At the r2SCAN+D4 level, B3C26N3 [No. 160] shows a G of 114 GPa and a Young modulus of 276 GPa.

According to DFT-r2SCAN, BaSr2Mn2O6(SeO3) [No. 4] has an E_f of -2.3 eV/atom.

According to DFT-r2SCAN, Cr3ZnN [P-4m2] has a magnetic moment of 0.0 Bohr magnetons per atom.

According to DFT-r2SCAN, Hf4PbB7 [No. 187] has a ⟨γ⟩_Wulff of 0.40 J m⁻², a surface area fraction of the dominant form on the equilibrium crystal shape of 91 % and an elongation of the crystal's equilibrium form of 1.